Within PBEsol, tetragonal BaNi₂As₂ (space group No. 139) (at 4 GPa) is found to have a N(E_F) of 0.737 states/eV per atom.
Ga3P2As (space group I-4m2) was studied in SevenNet-l3i5 (machine-learned potential), where its E_f equals -0.39 eV/atom.